Computed values

formula, system, theory, remark, result
a-SiO2 with an OH site density of 4.1 sites/nm², "Mo(CO)6 adsorbed on a full inhibitor layer of butyltrihydroxysilane (bound by Si(nBu)(OH)3 + H* → SiC4H11O2* + H2O; 2.8 per nm²), less one molecule per cell,, 1.45 nm² slab cell, gas phase at 10 Pa", transition-state theory on HSE06-D3(BJ)//r2SCAN+rVV10, not checked against measurements; one patch of a glass that a learned potential made; the slab has a lower form; with estimated vibrations, "log10(equilibrium coverage) of the molecularly adsorbed species at 250 °C, as a fraction of sites and with reactions neglected -5.2"
clean (100)-oriented TiN surface, "reaction [C2H5O]* + Mo(PhEt)2 → [C2H5O]Mo(PhEt)* + PhEt (Mo(PhEt)2 = bis(ethylbenzene)molybdenum) at a full inhibitor layer of ethanol (bound by EtOH → C2H5O* + ½ H2; 6.7 per nm²), simulation cell cross-section 1.78 nm²", r2SCAN+rVV10, "not checked against measurements; from a constrained structure, not a true saddle; its electronic state is in doubt", activation energy Ea referenced to the adsorbed state 3.38 eV
lutetium–gold neutral-atom pair in isolation, "energies in the center-of-mass system, classical scattering by the repulsive branch of the lowest state identified", scalar-relativistic r2SCAN, not checked against measurements, momentum transfer cross-section σmt at a collision energy of 100 eV 5.33 Å²; momentum transfer cross-section σmt at a collision energy of 300 eV 3.57 Å²; momentum transfer cross-section σmt at a collision energy of 1000 eV 2.16 Å²; momentum transfer cross-section σmt at a collision energy of 3000 eV 1.28 Å²
magnesium–iodine neutral-atom pair in isolation, most stable electronic state found within the spin-unrestricted approach, scalar-relativistic CCSD(T), unlike r2SCAN's, 2M_S at R = 0.5 Å 1
[Sn(OH)2(H2O)] in aqueous solution, "distorted trigonal pyramidal, singlet", ωB97M-V/SMD//B3LYP-D4 with no outer waters, -, energy of the highest occupied molecular orbital -8.997 eV; LUMO level (possibly a diffuse orbital) 0.815 eV; ΔE_solv (continuum model) -107.4 kJ/mol; μ 7.60 D
oxygen vacancy with 2 incorporated hydrogen atoms near the interface of amorphous Al2O3 on amorphous In3GaZn2O8, "in the amorphous Al2O3, 0.4 Å away from interface 2", DFT-r2SCAN, one site in one model; a nearby site is lower; a lower state of another sort isn't counted; includes a wider rearrangement of the stack; a lower structure may be missing; the passivant doesn't stay bonded at the defect; the defect moves or rebonds away from this site; its depth differs with its charge; not checked against measurements, "passivation reaction energy at the midgap Fermi level of amorphous In3GaZn2O8, chemical potential set by H2 molecules (negative if exothermic) -1.46 eV"
a-InGaZnO (In:Ga:Zn = 10:1:1), "O atom (bonded to 3 In at 2.08 to 2.17 Å) (the lower in coupling of 2 such), pristine structure from quench run 4", LAK on r2SCAN geometries, such values missed their lab check; a learned potential made the glass, ¹⁷O QCC (C_Q) 3.95 MHz
bare (110)-oriented tantalum surface, "Cl atom (bonded to 3 Ta of the surface) of reacted HCl (split into Cl (on Ta) and H (on Ta)), at a coverage of 0.81/nm²", PBEsol ΔSCF on r2SCAN+rVV10 geometries, not checked against measurements; other products may be lower, "Cl 2p3/2 BE shift (after adding the work function of the surface without adsorbates, reference: Cl attached to H in HCl vapor) -2.69 eV"